Formula, System, Theory, Remark, Outward kinetic energy left to the Cu once it has escaped (estimated after a recoil of 5.739 eV) [eV]
surface obtained by adding 6.1 F atoms per nm² to bare Cu(111), "recoil ejection of Cu from the surface, kick along the outward normal to the Cu atom, which has 9 Cu-Cu and 1 Cu-F bonds to the surface and lies 1.44 Å below the highest atom, 0.66 nm² cell at 0 K", r2SCAN molecular dynamics, "not checked against measurements; may be off, as the trajectory didn't conserve energy well", 0.01